At the BEEF-vdW on rev-vdW-DF2 geometries level, an ordered monolayer of the amine C8H19N (R-NH2 → RNH2*, R = octyl) on bare Ir(111) (3.93 molecules per nm², 1 per cell) (remark: not checked against measurements) shows a φ (uncoated substrate) of 5.72 eV.